First-principles data

At the HISS level, an unsaturated bond on a Ga atom bonded to three As atoms, close to the interface of Al2O3 on In0.5Ga0.5As(110) (1.2 Å into the In0.5Ga0.5As from interface 1, the upper (110) face of In0.5Ga0.5As against Al2O3, total charge -1, reaction: Ga-H + H in a bond of the channel → bare Ga + H2) (remark: one path at one site in one model; the bonds that change differ from those named; not checked against measurements) shows a forward reaction barrier of 1.05 eV.
According to RPBE, an unsaturated bond on a C atom bonded to three Si atoms, close to the interface of SiO2 on the polar faces of 4H-SiC, model 3 (0.8 Å into the 4H-SiC from interface 2, the C face, (000-1), of 4H-SiC against SiO2, total charge 0, reaction: C-H → bare C + H on a nearby anion) (remark: one path at one site in one model; the same calculation in HSE06 missed its lab check) has a forward reaction barrier of 2.86 eV.
According to r2SCAN+rVV10, an O vacancy near the interface of a-HfO2 on ML MoS2 (2.1 Å into the amorphous HfO2 from interface 1, total charge +2, reaction: H in the O vacancy + H on a nearby anion → the vacancy + H2) (remark: one path at one site in one model; not checked against measurements) has a forward reaction barrier of 0.61 eV, a reverse barrier of 0.24 eV and a reaction energy of 0.38 eV.
At the RPBE level, a Si DB backed by three O atoms near the Si(110)/SiO2 interface (4.3 Å into the amorphous SiO2 from interface 2, total charge 0, reaction: Si-H + H′2 → Si-H′ + HH′) (remark: one path at one site in one model; the same calculation in HSE06 missed its lab check) shows a forward reaction barrier of 2.33 eV, a reverse barrier of 2.48 eV and a reaction energy of -0.14 eV.